When a Ca atom occupying an Al lattice site complexed with a vacancy on the O sublattice in α-alumina (R-3c) (in its lowest form at each charge) is calculated with r²SCAN (remark: not checked against measurements), the lowest of the three principal elastic dipole components, charge -1, Fermi level pinned to the VBM (positive = lattice dilation) is 4.9 eV, the elastic dipole P_mid (intermediate eigenvalue, positive for outward expansion of the crystal), charge -1, EF = VBM is 20.3 eV and the maximum eigenvalue of the elastic dipole tensor Pij for q = -1 and EF = E_VBM (positive = expansive) is 21.2 eV. We ran r²SCAN on B on Ga's site next to Mn on Ga's site in wurtzite GaN (P63mc) (in its lowest form at each charge) (remark: not checked against measurements) and found that its lowest of the three principal elastic dipole components, charge -1, Fermi level pinned to the VBM (positive = lattice dilation) is -14.0 eV, its elastic dipole P_mid (intermediate eigenvalue, positive for outward expansion of the crystal), charge -1, EF = VBM is -10.5 eV and its maximum eigenvalue of the elastic dipole tensor Pij for q = -1 and EF = E_VBM (positive = expansive) is -10.2 eV. We ran DD-r2SCAN on a Ba atom occupying a Hf lattice site complexed with a Nb atom occupying a Hf lattice site in monoclinic hafnium oxide (in its lowest form at each charge) (remark: not checked against measurements) and found that its lowest of the three principal elastic dipole components, charge -1, Fermi level pinned to the VBM (positive = lattice dilation) is 12.8 eV, its elastic dipole P_mid (intermediate eigenvalue, positive for outward expansion of the crystal), charge -1, EF = VBM is 23.9 eV and its maximum eigenvalue of the elastic dipole tensor Pij for q = -1 and EF = E_VBM (positive = expansive) is 32.3 eV. We ran HSE on B on Si's site next to C on Si's site in 3C-SiC (F-43m) (in its lowest form at each charge) (remark: not checked against measurements) and found that its algebraically smallest eigenvalue of Pij, the elastic dipole tensor, in the 0 charge state (positive if the crystal expands) is -24.1 eV, its median of the three elastic dipole tensor eigenvalues for the defect with charge 0 (positive when the crystal tends to expand) is -23.3 eV and its elastic dipole tensor, max. principal value (q = 0, > 0 for expansion) is -11.7 eV. When Li on Ga's site next to Zn on Ga's site in β-Ga2O3 (C2/m) (in its lowest form at each charge) is calculated with DD-r2SCAN (remark: the pair may not be bound; the supercell may bias an open shell's anisotropy; not checked against measurements), the lowest of the three principal elastic dipole components, charge -2, Fermi level pinned to the VBM (positive = lattice dilation) is 6.0 eV, the elastic dipole P_mid (intermediate eigenvalue, positive for outward expansion of the crystal), charge -2, EF = VBM is 7.6 eV and the maximum eigenvalue of the elastic dipole tensor Pij for q = -2 and EF = E_VBM (positive = expansive) is 9.1 eV.